{"compound": "amorphous SiO2 with 4.1 OH/nm²", "system": "reaction Ru(dmbd)(CO)3 → Ru(dmbd)(CO)2* + CO (Ru(dmbd)(CO)3 = tricarbonyl(2,3-dimethylbutadiene)ruthenium) at a full inhibitor layer of butylphosphonic acid (bound by BuPO3H2 + OH* → PC4H10O3* + H2O; 3.4 per nm²), less one molecule per cell,, cell footprint 1.45 nm², gas pressure set to 10 Pa", "method": "transition-state theory on rev-vdW-DF2//r2SCAN+rVV10", "remark": "not checked against measurements; from a constrained structure, not a true saddle; one patch of a glass that a learned potential made; the constraint may raise the top; the slab has a lower form; the true top may be higher; with estimated vibrations", "log10 of the rate constant of the reaction from the adsorbed state in s⁻¹ (250 °C)": -16.3}